Calculated properties

Q: What does LAK with a full core hole on r2SCAN geometries give for an O atom (neighbours Ga at 1.79 Å (which has 4 O), Ga at 1.88 Å (5 O), Zn at 2.01 Å (5 O)) in a-InGaZnO4 model prepared by cooling at 270 K/ps (quenched structure 4 without defects, reorganized into a lower-energy form, spectrum broadened by 1 eV, energy scale aligned using the measured ZnO peak) (remark: such values missed their lab check; a learned potential made the glass)?
A: The rising-edge energy at 0.25 Mb in the O K-edge absorption spectrum is 532.25 eV, the absorption-weighted mean photon energy ⟨E⟩ at the O K edge from 528 to 548 eV is 538.59 eV, the O K-edge NEXAFS peak position (1st of 2) is 535.5 eV and the absorption peak position E_peak at the O K edge (peak 2 of 2) is 539.6 eV.

Q: What does LAK with a full core hole on r2SCAN geometries give for a random O atom in a-In–Ga–Zn–O with cation ratio In:Ga:Zn = 1:3:6 (no defects) (remark: such values missed their lab check; a learned potential made the glass)?
A: The mean O K-edge absorption onset over 32 sites (cross-section threshold 0.25 Mb, 1 eV broadening, calibrated to the measured ZnO peak) is 532.24 eV, the 32-site minimum of the O K-shell photoabsorption threshold E_th (0.25 Mb crossing, 1 eV smearing, calibrated to the experimental ZnO peak position) is 531.38 eV, the highest O K-edge XAS onset energy among 32 sites (at a cross section of 0.25 Mb, broadened by 1 eV, aligned to the experimental ZnO peak) is 533.22 eV, the variability (1 SD) of the O K-edge absorption threshold across 32 sites is 0.44 eV, the mean E_onset at the O K edge (4 sites bonded to 2 Ga + 1 Zn, threshold 0.25 Mb, broadening 1 eV, calibrated to expt. ZnO peak) is 532.49 eV and the mean E_onset at the O K edge (3 sites bonded to 1 Ga + 2 Zn, threshold 0.25 Mb, broadening 1 eV, calibrated to expt. ZnO peak) is 532.24 eV.

Q: What does LAK with a full core hole on r2SCAN geometries give for a random O atom in amorphous indium zinc oxide with an atomic In:Zn ratio of 1:3 (no defects) (remark: such values missed their lab check; a learned potential made the glass)?
A: The mean O K-edge absorption onset over 32 sites (cross-section threshold 0.25 Mb, 1 eV broadening, calibrated to the measured ZnO peak) is 531.81 eV, the 32-site minimum of the O K-shell photoabsorption threshold E_th (0.25 Mb crossing, 1 eV smearing, calibrated to the experimental ZnO peak position) is 531.10 eV, the highest O K-edge XAS onset energy among 32 sites (at a cross section of 0.25 Mb, broadened by 1 eV, aligned to the experimental ZnO peak) is 532.42 eV, the variability (1 SD) of the O K-edge absorption threshold across 32 sites is 0.30 eV, the mean E_onset at the O K edge (6 sites bonded to 2 In + 2 Zn, threshold 0.25 Mb, broadening 1 eV, calibrated to expt. ZnO peak) is 531.82 eV and the mean E_onset at the O K edge (3 sites bonded to 3 In + 1 Zn, threshold 0.25 Mb, broadening 1 eV, calibrated to expt. ZnO peak) is 531.71 eV.

Q: What does r2SCAN with half a core hole give for an O atom (neighbours Ga at 1.86 Å (which has 5 O), Ga at 1.89 Å (4 O), Ga at 1.91 Å (5 O); 2.31 Å from the defect) at an O vacancy (charge +2; the missing O was bonded to 4 Ga; nearest metals Ga at 1.9 Å, Ga at 2.1 Å, Ga at 2.4 Å, Ga at 2.6 Å and Ga at 3.1 Å) in amorphous-phase Ga2O3 (broadening = 1 eV, energy calibrated to expt. ZnO peak) (remark: such values missed their lab check; a learned potential made the glass)?
A: The rising-edge energy at 0.25 Mb in the O K-edge absorption spectrum is 533.19 eV, the absorption-weighted mean photon energy ⟨E⟩ at the O K edge from 528 to 548 eV is 539.44 eV, the O K-edge NEXAFS peak position (1st of 3) is 535.3 eV, the absorption peak position E_peak at the O K edge (peak 2 of 3) is 537.9 eV and the position of the 3rd of 3 oxygen K-edge X-ray absorption peaks is 546.0 eV.

Task: estimate the r2SCAN with a full core hole result for an O atom (neighbours Ga at 1.88 Å (which has 4 O), Zn at 1.96 Å (4 O), In at 2.06 Å (6 O)) in a-In–Ga–Zn–O with cation ratio In:Ga:Zn = 2:2:1 (pristine, quenched model 4, 1 eV broadening, energies calibrated against the measured ZnO peak) (remark: such values missed their lab check; a learned potential made the glass).
Answer: rising-edge energy at 0.25 Mb in the O K-edge absorption spectrum 531.52 eV, absorption-weighted mean photon energy ⟨E⟩ at the O K edge from 528 to 548 eV 538.46 eV, O K-edge NEXAFS peak position (1st of 3) 534.6 eV, absorption peak position E_peak at the O K edge (peak 2 of 3) 536.6 eV and position of the 3rd of 3 oxygen K-edge X-ray absorption peaks 545.8 eV

Q: What does r2SCAN with half a core hole give for an O atom (neighbours Ga at 1.82 Å (which has 4 O), Zn at 1.88 Å (4 O), Zn at 2.01 Å (4 O), Ga at 2.22 Å (5 O); 3.53 Å from the defect) at an O vacancy (charge +2; the missing O was bonded to 2 In and 2 Zn; nearest metals Zn at 1.8 Å, Zn at 2.1 Å, In at 2.3 Å, In at 2.7 Å and Ga at 3.3 Å) in a-In–Ga–Zn–O with cation ratio In:Ga:Zn = 2:1:1 (broadening = 1 eV, energy calibrated to expt. ZnO peak) (remark: such values missed their lab check; a learned potential made the glass; includes a lasting rearrangement of the glass)?
A: The rising-edge energy at 0.25 Mb in the O K-edge absorption spectrum is 532.92 eV, the absorption-weighted mean photon energy ⟨E⟩ at the O K edge from 528 to 548 eV is 539.28 eV, the O K-edge NEXAFS peak position (1st of 3) is 535.6 eV, the absorption peak position E_peak at the O K edge (peak 2 of 3) is 537.4 eV and the position of the 3rd of 3 oxygen K-edge X-ray absorption peaks is 544.3 eV.

Task: estimate the LAK with a full core hole on r2SCAN geometries result for an O atom (neighbours Zn at 1.96 Å (which has 4 O), Zn at 2.06 Å (5 O), Zn at 2.10 Å (5 O), In at 2.15 Å (6 O)) in a-In–Ga–Zn–O with cation ratio In:Ga:Zn = 5:1:6 (pristine, quenched model 1, 1 eV broadening, energies calibrated against the measured ZnO peak) (remark: such values missed their lab check; a learned potential made the glass).
Answer: rising-edge energy at 0.25 Mb in the O K-edge absorption spectrum 531.53 eV, absorption-weighted mean photon energy ⟨E⟩ at the O K edge from 528 to 548 eV 538.49 eV, O K-edge NEXAFS peak position (1st of 2) 533.4 eV and absorption peak position E_peak at the O K edge (peak 2 of 2) 537.0 eV

Q: What does r2SCAN with a full core hole give for an O atom (of a hydroxyl; neighbours Zn at 1.97 Å (which has 4 O), In at 2.15 Å (5 O), Zn at 2.24 Å (4 O); H at 1.005 Å; 1.0 Å from the defect) at interstitial H (charge +1; as a hydroxyl; nearest metals Zn at 2.4 Å, In at 2.5 Å, Zn at 2.6 Å, In at 2.7 Å and Ga at 3.0 Å) in a-In–Ga–Zn–O with cation ratio In:Ga:Zn = 4:2:3 (broadening = 1 eV, energy calibrated to expt. ZnO peak) (remark: such values missed their lab check; a learned potential made the glass)?
A: The rising-edge energy at 0.25 Mb in the O K-edge absorption spectrum is 533.26 eV, the absorption-weighted mean photon energy ⟨E⟩ at the O K edge from 528 to 548 eV is 539.48 eV, the O K-edge NEXAFS peak position (1st of 2) is 538.3 eV and the absorption peak position E_peak at the O K edge (peak 2 of 2) is 540.1 eV.

Q: What does LAK with a full core hole on r2SCAN geometries give for an O atom (neighbours In at 2.09 Å (which has 5 O), In at 2.16 Å (6 O), In at 2.19 Å (6 O), In at 2.38 Å (5 O)) in amorphous In-Ga-Zn oxide (In:Ga:Zn = 10:1:1) (defect-free, quenched sample 4, 1 eV broadening, energy scale calibrated to ZnO's measured peak) (remark: such values missed their lab check; a learned potential made the glass)?
A: The rising-edge energy at 0.25 Mb in the O K-edge absorption spectrum is 531.84 eV, the absorption-weighted mean photon energy ⟨E⟩ at the O K edge from 528 to 548 eV is 538.07 eV, the O K-edge NEXAFS peak position (1st of 2) is 533.5 eV and the absorption peak position E_peak at the O K edge (peak 2 of 2) is 539.1 eV.

Q: What does r2SCAN with a full core hole give for an O atom (neighbours Ga at 1.90 Å (which has 3 O), Ga at 2.14 Å (4 O), In at 2.19 Å (6 O), In at 2.37 Å (6 O); 2.61 Å from the defect) at an O vacancy (charge 0; the missing O was bonded to 1 In and 2 Ga; nearest metals Ga at 1.6 Å, Ga at 1.9 Å, In at 2.0 Å, Ga at 3.2 Å and In at 3.2 Å) in amorphous In-Ga oxide (In:Ga = 3:1) (1 eV broadening, energy scale calibrated to ZnO's measured peak) (remark: such values missed their lab check; a learned potential made the glass)?
A: The rising-edge energy at 0.25 Mb in the O K-edge absorption spectrum is 531.31 eV, the absorption-weighted mean photon energy ⟨E⟩ at the O K edge from 528 to 548 eV is 538.44 eV, the O K-edge NEXAFS peak position (1st of 2) is 533.5 eV and the absorption peak position E_peak at the O K edge (peak 2 of 2) is 538.3 eV.

Q: What does LAK with a full core hole on r2SCAN geometries give for an O atom (neighbours Ga at 1.85 Å (which has 4 O), Zn at 1.92 Å (4 O), Zn at 1.93 Å (4 O)) in a-In–Ga–Zn–O with cation ratio In:Ga:Zn = 1:3:2 (pristine, quenched model 2, 1 eV broadening, energies calibrated against the measured ZnO peak) (remark: such values missed their lab check; a learned potential made the glass)?
A: The rising-edge energy at 0.25 Mb in the O K-edge absorption spectrum is 531.81 eV, the absorption-weighted mean photon energy ⟨E⟩ at the O K edge from 528 to 548 eV is 538.63 eV, the O K-edge NEXAFS peak position (1st of 3) is 534.2 eV, the absorption peak position E_peak at the O K edge (peak 2 of 3) is 539.1 eV and the position of the 3rd of 3 oxygen K-edge X-ray absorption peaks is 543.4 eV.